Calculated properties

ordered Hf0.5Zr0.5O2 [No. 7], silicon-aluminum pair (Si_Hf–Al_Zr), polar orthorhombic phase, Hf and Zr in alternate (001) planes, charge -1, atom: O with 1 Si at 1.77 Å, 1 Zr at 2.10 Å and 1 Hf at 2.26 Å, 1.8 Å from the defect; r2SCAN ΔSCF (remark: such values missed their lab check); core-level O 1s binding-energy shift (relative to the same site in the perfect crystal) -0.57 eV; core-level O 1s binding-energy shift (relative to the mean over O's sites in the perfect crystal) -0.36 eV; initial-state part of the O 1s shift (relative to the same site in the perfect crystal) -0.74 eV; final-state (screening) part of the O 1s shift (relative to the same site in the perfect crystal) 0.17 eV
amorphous HfO2 with 6.7 OH/nm², tetrakis(dimethylamido)titanium adsorbed, 1.19 nm² cell; optB88-vdW//r2SCAN+rVV10 (remark: not checked against measurements; includes a rearrangement of the surface; one patch of a glass that a learned potential made); molecular adsorption energy (negative if bound) -1.68 eV
N2 on Si-terminated tetragonal MoSi2(112) with 9.7 preadsorbed N atoms per nm², 1.24 nm² cell; rev-vdW-DF2 (remark: the surface itself rearranges; the layer has a lower arrangement that the search missed; may include a further rebuilding of the surface); N-N bond length within the adsorbate 1.10 Å
non-crystalline InGaZnO4, O atom (bonded to 2 In, 1 Ga and 1 Zn; 2.81 Å from the defect) at interstitial H (charge +1; as a hydroxyl; nearest metals Ga at 2.5 Å, In at 2.7 Å, In at 2.8 Å, Ga at 3.1 Å and In at 3.1 Å); DFT (r2SCAN) (remark: not checked against measurements; a learned potential made the glass; without the cell's charged background, about 0.2 eV higher per unit of positive charge; with the core hole its sign may differ); initial-state O 1s binding-energy shift (relative to its element's mean in the defect-free film) 0.01 eV; initial-state O 1s binding-energy shift (relative to the same atom without the defect) 0.00 eV
amorphous SiO2 with an OH coverage of 4.1 nm⁻², etch step (*O)SiF3 + H2O(g) → *OH + SiF3(OH)(g) (H2O breaking the last Si-O back bond; once the site has reacted with 1 HF), at a site where one Si atom starts bonded to F at 1.56, F at 1.57, F at 1.57, O at 1.59 Å, 1.45 nm² cell; rev-vdW-DF2//r2SCAN+rVV10 (remark: r2SCAN+rVV10 missed its lab check on barriers; a higher saddle may lie on the way; one patch of a glass that a learned potential made; one site of one small amorphous model; the surface is metastable, as it has a lower form); activation barrier (from the adsorbed state) 1.15 eV; transition-state energy (relative to the separated reactants) 0.39 eV; reverse barrier (from the adsorbed products) 1.03 eV
CCCHCHCC/Mo(321); rev-vdW-DF2; shortest bond from adsorbate C to surface Mo 2.04 Å; longest C-C bond length within the adsorbate 1.44 Å; C-H bond length within the adsorbate 1.09 Å
bare CoSi2(111) slab whose topmost trilayer is Si–Co–Si, Si atom (bonded to O and 3 C) of intact adsorbed SiMe3(OH), coverage 0.91 per nm²; PBEsol ΔSCF on r2SCAN+rVV10 geometries (remark: its lab check passed, but had no case like this; the hole is probably overscreened in this small cell); core-level Si 2p3/2 binding energy (from the Fermi level, calibrated to one measured line) 101.61 eV; core-level Si 2p3/2 binding-energy shift (relative to the substrate's own line) 2.03 eV
breakdown of CHCHCH already adsorbed on N/Ti-terminated TiN(100) into C2H2* and CH*; RPBE//rev-vdW-DF2 (remark: not checked against measurements); reaction energy (each species adsorbed separately) 1.94 eV
W(110) (clean surface), C atom (in C8H10O2Ru; bonded to 3 C and Ru; one of 2 alike) of the adsorbed product of the step Ru(dmbd)(CO)3 → Ru(dmbd)(CO)2* + CO* (dmbd = 2,3-dimethylbutadiene), coverage 0.88 per nm²; RPBE ΔSCF on r2SCAN+rVV10 geometries (remark: its lab check passed, but had no case like this; the product may have lower forms; a charge-transfer final state, so the main line may lie higher); core-level C 1s binding energy (from the Fermi level, calibrated to one measured line) 284.37 eV
Ti2N [P42/mnm], Mn migration by the vacancy mechanism, on Ti's site, paired with a vacancy of Ti; DFT (r2SCAN); magnetic moment of Mn (at the transition state) 2.97 μB; relaxation volume (at the transition state) -4.4 Å³; shortest Mn-N distance (at the transition state) 2.00 Å
amorphous In-Ga oxide (In:Ga = 1:2), O atom (bonded to 2 In and 2 Ga; 3.31 Å from the defect) at interstitial H (charge +1; as a hydroxyl; nearest metals Ga at 2.4 Å, In at 2.5 Å, Ga at 2.6 Å, In at 2.7 Å and Ga at 2.8 Å); DFT (r2SCAN) (remark: such values missed their lab check; a learned potential made the glass); quadrupole coupling C_Q of ¹⁷O -1.15 MHz; field-gradient asymmetry η 0.13
*CH3N(CH3)CH2C(CH3)O → *CH3N(CH3)CH2C(CH2)O + *H over Cu(111); harmonic transition-state theory on RPBE//rev-vdW-DF2; log10 of the backward rate constant in s⁻¹ (300 °C, per site at unit coverages) 9.1; log10 of the reaction probability per collision from the gas (300 °C) -20.4
ZrO2 (polar orthorhombic Pca2₁) doped with Lu on 6.25% of the cation sublattice and charge-balanced by vacancies on 1.56% of O sites, (111) film at 0% biaxial strain, one quasi-random Zr30Lu2O63 cell, single domain, axis 1 the long one and 3 along the polarization as counted from fluorite; DFT-LDA (remark: not checked against measurements); elastic constant C44 80 GPa; elastic constant C55 82 GPa; elastic constant C66 116 GPa
gas-phase dissociation MoCl3(NCMe) → MoCl3 + MeCN, NCMe: acetonitrile; r2SCAN-D4//ωB97X-D3(BJ) (remark: not checked against measurements); bond dissociation energy at 0 K 0.86 eV
bond cleavage in NH3* yielding NH2* and H* on the (111) facet of Ir after preadsorption of 1.2 C5H4Et per nm², 1.61 nm² cell; rev-vdW-DF2 (remark: this method missed its lab check on clean surfaces' barriers); activation barrier from the adsorbed reactant 1.20 eV; reverse activation barrier from the separately adsorbed products 0.80 eV
cyclo[CH(CH(CH3)2)CH2CH2CH(CH3)CH2CH2] adsorbed on Ru(10-11); detailed balance with unit sticking on optB88-vdW//rev-vdW-DF2 (remark: the same calculation in rev-vdW-DF2 missed its lab check on binding energies); log10 of the desorption rate constant in s⁻¹ (200 °C) 1.8; log10 of the desorption rate constant in s⁻¹ (300 °C) 4.4; log10 of the desorption rate constant in s⁻¹ (400 °C) 6.3